Formula & Space group & Theory & Volume [Å³ per atom] \\
\hline
Na3Ca2Cl7 & Cmc21 & r²SCAN & 25.5 \\
Ga$_2$Ir$_2$Na & P4/nmm & r²SCAN & 17.7 \\
InScTe$_3$ & Cmc2$_1$ & HSE06 & 35.2 \\
Ga$_4$Ca$_3$ & Immm & r²SCAN & 24.7 \\
V2GaN & P63/mmc & r²SCAN & 11.7 \\
Zn3PBr2Cl & Pm & HSEsol & 25.5 \\
InSbTe$_2$ & R$\bar{3}$m & r2SCAN+rVV10 & 31.3 \\
PtRuGd$_2$ & P4/mmm & r2SCAN+rVV10 & 20.5 \\